{"formula": "bare Mo(110) slab", "case": "surface Mo atom (bonded to 10 Mo, and to 2 C and O of the adsorbate; 0.1 Å above the adsorbate-free surface's top heavy atom) beside intact adsorbed 2,2,6,6-tetramethyl-3,5-heptanedione (enol), surface coverage 0.65 nm⁻²", "xc": "r2SCAN+rVV10", "shortest Mo–Mo bond length [Å]": 2.69, "longest Mo–Mo bond [Å]": 3.21, "min. Mo-C bond length (C in adsorbate) [Å]": 2.18, "largest Mo(surface)–C(adsorbate) bond distance [Å]": 2.48, "distance from surface Mo to the bonded O atom of the adsorbate [Å]": 2.56}